Computed values

Al₄SiO₈ (C2/m) was studied in r2SCAN meta-GGA, where its DOS effective mass m_d* of the conduction band equals 0.42 mₑ, its electron effective density of states (Nc) at 300 K equals 6.8e+18 cm^-3, its energy separation between the two lowest conduction bands equals 2.05 eV, its effective mass (holes) equals 5.7 mₑ, its hole density-of-states effective mass equals 6.8 mₑ and its N_V (300 K) equals 4.5e+20 cm^-3.
Bi3Mg2Nb3O14 (R-3m) was studied in r2SCAN meta-GGA, where its mean Bader atomic volume of bismuth equals 17.1 Å³, its mean Bader atomic volume of magnesium equals 5.3 Å³, its mean Bader atomic volume of niobium equals 8.8 Å³ and its mean Bader atomic volume of oxygen equals 13.8 Å³.